Ni4Sn3Sb in C2/m, no. 12 by r2SCAN -> ΔEf -0.25 eV per atom
β-krypton difluoride in P42/mnm, no. 136 by rVV10 -> ΔEf -0.17 eV per atom [measured: KrF2 (solid): formation enthalpy = 18.8 kJ/mol (298 K)]
Al2PN in Amm2, no. 38 by r2SCAN (remark: doubtful: it includes the strain energy of another functional's geometry) -> ΔEf -0.57 eV per atom
C6H10ClNPbS2 in P-1, no. 2 by r2SCAN+D3(BJ) -> ΔEf -0.26 eV per atom
LiHfPtGa in F-43m, no. 216 by LDA -> ΔEf -0.88 eV per atom
Hf4Ru8SnGe3 in Pm-3m, no. 221 by r2SCAN -> ΔEf -0.71 eV per atom
CoMnS3 in P21/m, no. 11 by mBEEF (remark: doubtful: it includes the strain energy of another functional's geometry) -> ΔEf -0.53 eV per atom
V2Fe2Co3 in R3m, no. 160 by PBEsol -> ΔEf 0.09 eV per atom
AgLi2PSe4 in I-42m, no. 121 by HSE06 -> ΔEf -0.66 eV per atom
copper indium diselenide in C2/m, no. 12 by GAM (remark: doubtful: it includes the strain energy of another functional's geometry) -> ΔEf 0.04 eV per atom [measured: CuInSe2 (I-42d): formation enthalpy = -200 kJ/mol]
CaCu2Se2 in P-3m1, no. 164 by r2SCAN+D3(BJ) (remark: doubtful: it includes the strain energy of another functional's geometry) -> ΔEf -0.98 eV per atom
Ca2SeF2 in P-3m1, no. 164 by SevenNet-l3i5 (machine-learned potential) -> ΔEf -3.13 eV per atom